First-principles data

compound & space group & system & method & remark & formation energy [eV] \\
\hline
SrAu$_4$Sb (strontium gold antimonide) & F$\bar{4}$3m & neutral Sb-site vacancy, 24-atom host supercell, chemical potentials taken from the elemental phases & DFT-PBEsol & - & 0.41 \\
Co$_9$B$_2$Ge$_4$ & I$\bar{4}$2m & neutral interstitial B, 30-atom host supercell, chemical potentials taken from the elemental phases & DFT-r2SCAN & - & 0.70 \\
Ga$_2$Al$_2$NP$_3$ & R3m & neutral P-site vacancy (next to 1 Al and 3 Ga), 32-atom host supercell, chemical potentials taken from the elemental phases & DFT-HSE06 & doubtful: it includes the strain energy of another functional's geometry & 3.35 \\
MgMnSi & P4/nmm & neutral Mg vacancy, 24-atom cell, from the pure elements & DFT (LDA) & doubtful: it includes the strain energy of another functional's geometry & 1.92 \\